Simulation summary

Compound; Case; Theory; Energy relative to the unstrained cell [meV/atom]; Uniaxial stress, positive in tension [GPa]
CaTi2O4-type Al2MgO4; under uniaxial strain of -0.5% in the [001] direction; TM; 0.288; -1.888